the reaction Mo(CH3C(O)CC(CH3)O)(acac)* → Mo(acac)* + CH3C(O)CC(CH3)O* on Mo(110) precovered with 11.4 O per nm², 1.75 nm² cell, acac: acetylacetonate
functional: rev-vdW-DF2
remark: this method missed its lab check on clean surfaces' barriers; the layer has a lower arrangement that the search missed; the layer rearranges into a higher form than its reference, and a lower one may exist; the barrier may be too low, as DFT didn't follow the whole path; the clean surface was searched harder than the layer; the clean surface's cell may differ in width
energy of the transition state less that on the clean surface, both relative to the gas: 3.71 eV